Calculated properties

| formula | space group | measured | theory | ΔEf [eV atom⁻¹] |
|---|---|---|---|---|
| monoclinic TiP3O9 (titanium(III) metaphosphate) | Cc, monoclinic | - | r²SCAN+U | -2.61 |
| perovskite manganese titanate | - | MnTiO3 (trigonal, R-3): formation enthalpy -1358 kJ/mol, or -2.815 eV/atom (298 K) | r²SCAN+U | -2.79 |
| monoclinic AgAs3Sn2 | Cc, monoclinic | - | r²SCAN+rVV10 | -0.03 |
| ZnInGaS4 | I-4 | - | r²SCAN | -0.86 |
| tetragonal Ba2CuO7Si2 | P-42_1m, tetragonal | - | r²SCAN | -2.81 |
| monoclinic ScNbO4 (scandium niobate) | C2/m, monoclinic | - | r²SCAN | -3.34 |
| Ag6AlF12 | R-3 | - | r²SCAN | -1.81 |
| monoclinic CIY | C2/m, monoclinic | - | r²SCAN+rVV10 | -1.06 |
| monoclinic As2S5 (arsenic pentasulfide) | C2/c, monoclinic | As2S5 (phase not stated): formation enthalpy -35 kcal/mol, or -0.217 eV/atom (298 K) | r²SCAN+rVV10 | -0.06 |
| monoclinic CrFInO4 | C2/m, monoclinic | - | r²SCAN | -1.97 |
| tetragonal Ba3S6Sc2 | I4/mmm, tetragonal | - | r²SCAN+rVV10 | -2.36 |
| monoclinic Cl2O7Pr2Ta2 | C2/m, monoclinic | - | r²SCAN | -3.27 |
| Y3NbO7 | C2221 | - | r²SCAN | -3.64 |
| monoclinic FFeO4Se | C2/c, monoclinic | - | r²SCAN+U | -1.34 |
| cubic Al3ClLi4O12Si3 | P-43n, cubic | - | r²SCAN | -2.95 |
| hexagonal RuBr3 (ruthenium(III) bromide) | P6_3/mcm, hexagonal | RuBr3 (phase not stated): formation enthalpy -33 kcal/mol (298 K) | r²SCAN+rVV10 | -0.40 |
| monoclinic FGaO4S | C2/c, monoclinic | - | r²SCAN | -1.86 |
| orthorhombic Ba5O10Ta2 | Cmc2_1, orthorhombic | - | r²SCAN | -3.17 |
| tetragonal Ag2CdGeTe4 | I-4, tetragonal | - | r²SCAN+rVV10 | -0.17 |
| rhombohedral BaO24P6Zr4 | R-3, rhombohedral | - | r²SCAN | -3.04 |
| ZnSe2O5 | Pbcn | formation enthalpy -888.3 kJ/mol (single crystal, 298.15 K, solution calorimetry) | r²SCAN | -1.02 |
| monoclinic AgAuBaGeS4 | C2, monoclinic | - | r²SCAN+rVV10 | -0.89 |
| orthorhombic O15P4SiY2 | P2_12_12, orthorhombic | - | r²SCAN | -2.93 |
| HfS2 | R-3m | - | r²SCAN+rVV10 | -1.80 |